Computed values

Crystal, Symmetry, System, Functional, Remark, Result
Au₃In (100) surface, "I4/mmm, #139", 4.1 Å thick film, DFT-PBEsol, doubtful, D(E) averaged from about 0.2 eV below to about 0.2 eV above EF 0.290 states/eV per atom
MnNbAs₂ (11-20) surface, "P-3m1, #164", 5.1 Å thick film, DFT-PBEsol, -, D(E) averaged from about 0.2 eV below to about 0.2 eV above EF 0.603 states/eV per atom; spin polarization near EF -9.73 %; largest on-site spin moment 3.305 μB
NbMo (110) surface, "I4₁/amd, #141", 9.0 Å thick film, optB88-vdW, "doubtful: the average over energy may be far from the value at the Fermi level itself, and can even change the other way", D(E) averaged from about 0.2 eV below to about 0.2 eV above EF 0.887 states/eV per atom
Ru, -, "(10-10) film, about 12 Å thick, with Fe for the outermost Ru", AM05, -, D(E) averaged from about 0.2 eV below to about 0.2 eV above EF 1.165 states/eV per atom; spin polarization near EF -13.44 %; largest on-site spin moment 2.712 μB